DFT results

Crystal & Symmetry & System & Method & Result \\
\hline
Mo₂CrRuN₄ & P3̄m1, trigonal & O_N center (next to 3 Mo and 3 Ru), on 1 of 16 sublattice sites & r²SCAN & substitution energy -2.91 eV \\
Rb2Li2Zn2Te3S & C2 & - & HSE & mean distance from Te to its 4 nearest neighbours 2.730 Å; mean distance from S to its 4 nearest neighbours 2.416 Å \\